crystal	functional	remark	hopping diffusion barrier in the easiest direction [eV]	barrier for exchange with a surface atom [eV]
Fe adatom on Pd(100)	r²SCAN+rVV10	this method missed its lab check on barriers; the slab's magnetism may be an artefact	1.154	0.696
a single Ni adatom on Rh(100)	RPBE	the same calculation in r2SCAN+rVV10 missed its lab check on barriers	0.714	1.184